Calculations on a Ga_Sn center in rutile tin(IV) oxide [P4₂/mnm, no. 136] (q = +1, w/o free-carrier scattering, directional avg.) with HSE06 (partly with r2SCAN force constants) + T-matrix and Boltzmann transport (remark: the same calculation in r2SCAN missed its lab check on dopants that give free carriers; the defect's scattering is probably a little low) yield a defect concentration at which κ_latt(300 K) is 10% below its defect-free value of 1.7e+19 cm⁻³ and a defect concentration at which κ_latt(300 K) is 50% below its defect-free value of 2.5e+20 cm⁻³.
Calculations on Cu incorporated on the B sublattice in zincblende BP [F-43m, no. 216] (q = -2, no scattering by free electrons or holes) with HSE06 (partly with r2SCAN force constants) + T-matrix and Boltzmann transport (remark: the same calculation in r2SCAN missed its lab check on dopants that give free carriers; from a small supercell, whose images affect the defect strongly) yield a defect concentration at which κ_latt(300 K) is 10% below its defect-free value of 1.3e+18 cm⁻³ and a defect concentration at which κ_latt(300 K) is 50% below its defect-free value of 3e+19 cm⁻³.
Calculations on Zn on Ga's site in α-Ga2O3 [R-3c] (charge +1, 2 unpaired electrons, no free-carrier scattering, averaged over directions) with HSE06 (partly with r2SCAN force constants) + T-matrix and Boltzmann transport (remark: the same calculation in r2SCAN missed its lab check on dopants that give free carriers; the defect's scattering is probably a little low; leaves out scattering by the defect's spin or reorientation; the change in the bonds probably reaches beyond the atoms calculated) yield a defect concentration at which κ_latt(300 K) is 10% below its defect-free value of 6.2e+19 cm⁻³.
With PBEsol (partly with r2SCAN force constants) + T-matrix and Boltzmann transport, we obtain for a S_C center in 3C-carborundum [F4̄3m, no. 216] (net charge: +1, unpaired electrons: 1, free-carrier scattering omitted) (remark: the same calculation in r2SCAN missed its lab check on dopants that give free carriers; the defect's scattering is probably a little low; leaves out scattering by the defect's spin or reorientation; may not be converged in the phonon mesh) a defect concentration at which κ_latt(300 K) is 10% below its defect-free value of 8.1e+18 cm⁻³ and a defect concentration at which κ_latt(300 K) is 50% below its defect-free value of 1.8e+20 cm⁻³.